an isolated pair of neutral Hf and Ir atoms, lowest electronic state found, the interaction energy over the bare nuclei's repulsion by scalar-relativistic r2SCAN (remark: not checked against measurements; lacks spin-orbit coupling, which matters here) → V(r)/[Z₁Z₂e²/(4πε₀r)] at a separation of 1.8 Å -7e-05, V(r)/[Z₁Z₂e²/(4πε₀r)] at a separation of 2 Å -0.000148